First-principles data

Crystal, Symmetry, Method, Remark, ΔH_mix relative to CaRhZn2 (Cmcm) and CaIrZn2 (Cmcm) [meV per atom]
Ca2IrRhZn4, Amm2, PET-OMat-S (machine-learned potential), doubtful: the cell and its end members may not have kept one structure, -1.105